Calculated properties

RuBe3 (space group Pm-3m) by r2SCAN meta-GGA -> shear modulus 49 GPa, Young's modulus 135 GPa
MgZn3O4 (space group Cm) by r2SCAN meta-GGA -> shear modulus 44 GPa, Young's modulus 120 GPa